Ir3 Mn1 Si4 Y2 [P-4m2, #115] | r2SCAN | log moment slope with log volume: 1.10 | hydrostatic bulk modulus: 161 GPa